| Compound | Symmetry | System | Method | Remark | Result |
|---|---|---|---|---|---|
| GeSi3C | P1 | B-for-C substitution (B_C) (next to 3 Ge and 1 Si), sublattice concentration 1/6 | DFT (PBEsol) | - | density of states within about 0.4 eV of the Fermi level 0.093 states/eV per atom |
| ordered In0.5Ga0.5Se | P-3m1 | - | DFT-LDA | doubtful: the gap is so narrow that the bands may be inverted | hole mass (harmonic mean over directions) 0.077 m_e |